Simulation summary

Formula	Space group	Theory	Enthalpy of formation [eV per atom]
TiHf5NiPt	Pmm2	SevenNet-0 (machine-learned potential)	-0.3
HfZr4Ag	P4/mmm	GGA-PBEsol	0.0